compound & system & method & remark & result \\
\hline
interstitial hydrogen in amorphous InGaZnO$_{4}$ & -1 charge state, Zn–OH–Ga hydroxyl, d(Zn–O) = 1.96 Å, d(Ga–O) = 2.01 Å, d(H···O) = 1.81 Å to the next O & r2SCAN & a learned potential made the glass; this method's wavenumbers just missed their lab check & harmonic O-H stretch wavenumber 3406 cm-1; O-H bond length 0.980 Å; Bader charge of H 0.61 e \\
amorphous mixed oxide of indium, gallium and zinc in the atomic proportions 3:1:1 & In atom (neighbours O at 2.08, 2.11, 2.14, 2.16 and 2.27 Å; nearest metal Ga at 3.04 Å; 2.88 Å from the defect) at interstitial H (charge 0; as H on metal; nearest metals Zn at 1.7 Å, Zn at 2.0 Å, In at 2.9 Å, In at 3.0 Å and In at 3.2 Å) & r2SCAN & a learned potential made the glass; the structure isn't a minimum in HSE06; this method's Ga and In couplings were 30 to 70% too small in two measured radicals; the isotropic part lacks core polarization; this form is never the stable one in HSE06 & isotropic ¹¹⁵In hyperfine coupling -45.4 MHz; principal ¹¹⁵In hyperfine value (smallest in size) -44.1 MHz; principal ¹¹⁵In hyperfine value (middle in size) -44.8 MHz; principal ¹¹⁵In hyperfine value (largest in size) -47.2 MHz \\
gas-phase reaction Co(iPrCp)2 → Co(iPrCp) + iPrCp & - & r2SCAN-D4//PBE0-D3(BJ) & not checked against measurements; a ground state's spin is unsure & bond dissociation enthalpy at 298 K 392.6 kJ/mol \\
hydroxylated (-111) surface of monoclinic HfO$_{2}$ with 2.3 terminal and 2.3 bridging OH groups per nm² & C atom (in C9H17HfN2O3; bonded to 2 H, N and O) of the adsorbed product of the step O-Hf(C5H5)(NMe2)2* + O3 → O-Hf(C5H5)(NMe2)(NMeCH2-OOOH)* (earlier: HfCp(NMe2)3 binds at O-H and loses NMe2 as HNMe2), at a coverage of 0.76/nm² & r2SCAN ΔSCF on r2SCAN+rVV10 geometries & its lab check passed, but had no case like this; the product may have lower forms & core-level C 1s binding energy (from the vacuum level of the adsorbate-free surface, calibrated to one measured line) 292.07 eV \\
amorphous Ga-Zn oxide (Ga:Zn = 5:1) & O atom (bonded to 3 Ga; 2.91 Å from the defect) at an O vacancy (charge 0; the missing O was bonded to 2 Ga and 1 Zn; nearest metals Ga at 1.6 Å, Ga at 1.8 Å, Zn at 2.5 Å, Ga at 3.0 Å and Ga at 3.3 Å) & HSE06 on r2SCAN geometries & such values missed their lab check; a learned potential made the glass & quadrupole coupling C_Q of ¹⁷O 5.30 MHz \\
amorphous mixed oxide of indium, gallium and zinc in the atomic proportions 1:3:6 & O atom (bonded to 1 In, 1 Ga and 1 Zn; 1.54 Å from the defect) at interstitial H (charge +1; as a hydroxyl; nearest metals Zn at 2.2 Å, Zn at 2.4 Å, Zn at 2.4 Å, Ga at 2.6 Å and Zn at 2.8 Å) & r2SCAN & not checked against measurements; a learned potential made the glass; includes a lasting rearrangement of the glass; without the cell's charged background, about 0.2 eV higher per unit of positive charge; with the core hole its sign may differ & initial-state O 1s binding-energy shift (relative to its element's mean in the defect-free film) 0.02 eV; initial-state O 1s binding-energy shift (relative to the same atom without the defect) 0.24 eV \\
clean copper (111) surface & reaction C4H10O3P* + H2O → BuPO3H2 + OH* at a full inhibitor layer of butylphosphonic acid (bound by BuPO3H2 → PC4H10O3* + ½ H2; 5.4 per nm²), 1.48 nm² of surface per supercell & rev-vdW-DF2//r2SCAN+rVV10 & r2SCAN+rVV10 missed its lab check on layers' densities and losses; other bonds change too & transition-state energy (relative to the separated reactants) 0.73 eV; reaction energy (from the separated reactants to the adsorbed products) 0.28 eV; reaction energy (from the separated reactants to the separated products) 1.50 eV; desorption energy of the gaseous product 1.22 eV \\
baddeleyite (zirconium(IV) oxide) & point defect Cl$_{O}$, net charge +2, electron spin 1/2, host O site with 3 bonds to Zr averaging 2.09 Å, symmetry close to C1 & HSE06 & this charge is never the stable one & net spin on all the Cl atoms 0.16 electrons; net spin on all the O atoms 0.87 electrons; net spin on all the Zr atoms -0.03 electrons \\
GaF$_{3}$(01-12), fivefold site & ligand transfer F* + SiCl2(CH3)2 → Cl* + SiFCl(CH3)2, which hands Cl to a top Ga atom (originally bonded to 5 F), periodic surface cell, 2.01 nm² in area & ωB97M-V//r2SCAN+rVV10 & not checked against measurements; the ligand ends on another atom & reaction energy (from the separated reactants to the separated products) -0.72 eV; desorption energy of the gaseous product 0.92 eV \\
cubic boron nitride & point defect C$_{B}$, charge +1, atom: C with 4 N at 1.51 Å, part of the defect & HSE06 ΔSCF on r2SCAN geometries & such values missed their lab check & core-level C 1s binding-energy shift (relative to C on N's site at charge -1) 9.86 eV \\
amorphous ternary oxide containing indium and zinc in a mole ratio of 1 to 5 & O atom (bonded to 1 In and 3 Zn; 2.61 Å from the defect) at an O vacancy holding two H (charge +2; as one H on metal and a hydroxyl; the missing O was bonded to 1 In and 3 Zn; nearest metals Zn at 1.9 Å, Zn at 2.2 Å, In at 2.3 Å, Zn at 2.8 Å and Zn at 3.1 Å) & r2SCAN & such values missed their lab check; a learned potential made the glass; the sign means little, as η is near 1 & quadrupole coupling C_Q of ¹⁷O -1.36 MHz; field-gradient asymmetry η 0.92 \\
clean molybdenum (110) surface & reaction MoCl5 → MoCl4* + Cl* at a full inhibitor layer of methanesulfonic acid (bound by MeSO3H → CH3SO3* + ½ H2; 5.9 per nm²), less one molecule per cell,, 1.54 nm² of surface per supercell & optB88-vdW//r2SCAN+rVV10 & not checked against measurements; a higher saddle may lie on the way; an unconfirmed saddle; the adsorbed precursor is ionized, so this holds only at about one per cell; the reference layer relaxed to a lower form & activation barrier (from the adsorbed state) 2.24 eV \\